Compound & Space group & Theory & Calculated VBM–CBM gap [eV] \\
\hline
Ba3ZnMo2O9 & C2 & HSE06 hybrid DFT & 1.27 \\